V2O5 (vanadium pentoxide) (space group #85), no spin | r2SCAN+U | calculated energy band gap 1.63 eV [measured: V2O5 (Pmmn): band gap 2.4 eV]
Li3Mn3O8 (space group R-3m) | DFT-r2SCAN | calculated energy band gap 0.00 eV
NiAs-type nickel bismuthide (space group #194) | DFT-r2SCAN | calculated energy band gap 0.00 eV [measured: band gap 0 eV (B8_1, a metal, no gap)]
AuGaO2 (space group #131) | DFT-r2SCAN | calculated energy band gap 0.34 eV
GeMg31O40Zn8 (space group #83) | DFT-HSE06 | calculated energy band gap 2.92 eV
MoPb15S16 (space group #139) | DFT-HSE06 | calculated energy band gap 0.00 eV
As3B4P (space group #26) | DFT-HSE06 | calculated energy band gap 1.85 eV
IrPb2Pd4Ta (space group #139) | DFT-r2SCAN | calculated energy band gap 0.00 eV